{"formula": "BaSrPd2", "sg": "Amm2, No. 38", "xc": "r²SCAN", "elastic constant (C11) [GPa]": 58.8, "elastic constant (C12) [GPa]": 27.6, "elastic constant (C13) [GPa]": 31.3, "elastic constant (C22) [GPa]": 59.4, "elastic constant (C23) [GPa]": 25.4, "elastic constant (C33) [GPa]": 51.6}
{"formula": "Ag2Sc2TiS6", "sg": "P-31m", "xc": "r²SCAN", "elastic constant (C11) [GPa]": 138, "elastic constant (C12) [GPa]": 47.9, "elastic constant (C13) [GPa]": 36.6, "elastic constant (C33) [GPa]": 103, "elastic constant (C44) [GPa]": 6.7, "elastic constant (C15) [GPa]": -5.2}
{"formula": "Y6SnTe3Se2", "sg": "C2/m, No. 12", "xc": "r²SCAN+rVV10", "elastic constant (C11) [GPa]": 119, "elastic constant (C12) [GPa]": 35.9, "elastic constant (C13) [GPa]": 53.2, "elastic constant (C22) [GPa]": 119, "elastic constant (C23) [GPa]": 52.5, "elastic constant (C33) [GPa]": 103}
{"formula": "SrMgGa4", "sg": "P6/mmm, No. 191", "xc": "r²SCAN", "elastic constant (C11) [GPa]": 79.5, "elastic constant (C12) [GPa]": 28.9, "elastic constant (C13) [GPa]": 47.6, "elastic constant (C33) [GPa]": 50.1, "elastic constant (C44) [GPa]": 29.0}
{"formula": "double perovskite Gd2ZnTiO6", "xc": "r²SCAN", "elastic constant (C46) [GPa]": 3.9}
{"formula": "ScMgZn6", "sg": "Amm2, No. 38", "xc": "r²SCAN", "elastic constant (C44) [GPa]": 3.0, "elastic constant (C55) [GPa]": 53.3, "elastic constant (C66) [GPa]": 56.6}
{"formula": "RuSiP3O11", "sg": "R-3c, No. 167", "xc": "r²SCAN", "elastic constant (C11) [GPa]": 103, "elastic constant (C12) [GPa]": 22.6, "elastic constant (C13) [GPa]": 32.9, "elastic constant (C33) [GPa]": 165, "elastic constant (C44) [GPa]": 31.1, "elastic constant (C14) [GPa]": -5.6}
{"formula": "In2Ga4Sn3", "sg": "C2/m", "xc": "r²SCAN", "elastic constant (C11) [GPa]": 65.3, "elastic constant (C12) [GPa]": 43.4, "elastic constant (C13) [GPa]": 39.6, "elastic constant (C22) [GPa]": 69.3, "elastic constant (C23) [GPa]": 37.3, "elastic constant (C33) [GPa]": 82.5}
{"formula": "ScPd5Au2", "sg": "Pbam, No. 55", "xc": "r²SCAN", "elastic constant (C11) [GPa]": 265, "elastic constant (C12) [GPa]": 97.4, "elastic constant (C13) [GPa]": 136, "elastic constant (C22) [GPa]": 261, "elastic constant (C23) [GPa]": 143, "elastic constant (C33) [GPa]": 215}
{"formula": "Y2ZnGa2", "sg": "C2/m, No. 12", "xc": "r²SCAN", "elastic constant (C46) [GPa]": 3.7}
{"formula": "ScZrCu6", "sg": "Pmm2, No. 25", "xc": "r²SCAN", "elastic constant (C44) [GPa]": 47.8, "elastic constant (C55) [GPa]": 23.7, "elastic constant (C66) [GPa]": 40.9}
{"formula": "AuS2O6F2", "sg": "P-1, No. 2", "xc": "r²SCAN+rVV10", "elastic constant (C44) [GPa]": 14.2, "elastic constant (C55) [GPa]": 7.2, "elastic constant (C66) [GPa]": 9.1, "elastic constant (C14) [GPa]": 6.0, "elastic constant (C15) [GPa]": 1.9, "elastic constant (C16) [GPa]": -0.7}